Calculated properties

[r²SCAN+rVV10] CsGe in C2/c: modulus of rigidity (G) = 6 GPa, elastic modulus = 16 GPa